Computed values

1. bare p(2×2) buckled-dimer (100) surface of silicon modified by adding 5.1 chlorine atoms per square nanometer, recoil ejection of SiCl from the surface, individual trajectory after a 9.406 eV surface-normal kick toward the vacuum on SiCl as a whole, linked to the slab by 3 Si–Si bonds, its Si located 1.94 Å below the uppermost atom, 1.18 nm² cell at 0 K: r2SCAN molecular dynamics force pulling the SiCl fragment back toward the surface at 117.52 fs 0.61 eV/Å, force pulling the SiCl fragment back toward the surface at 151.04 fs 0.21 eV/Å